* P63/mmc Hf(10-11) on P-62m SrP(10-10): r2SCAN+rVV10 with HSE06 band edges (remark: this method failed a lab check: a barrier's change between two metals on one substrate) electron barrier 0.14 eV, hole barrier 0.99 eV
* delafossite PtCoO₂(0001) contact on normal spinel MgIn₂S₄(100): r2SCAN+rVV10 with HSE06 band edges (remark: this method failed a lab check: a barrier's change between two metals on one substrate) electron barrier 1.12 eV, hole barrier 1.61 eV
* Zr2Rh on β-Ga2O3(100): r2SCAN with HSE06 band edges (remark: this method failed its lab check) electron barrier 0.13 eV, hole barrier 4.05 eV
* largely disordered Ca₃Pb–a-ZrO₂ interface, with 2 O/nm² at the interface: r2SCAN (remark: a learned potential made the glass; this method failed its lab check) effective work function 3.527 eV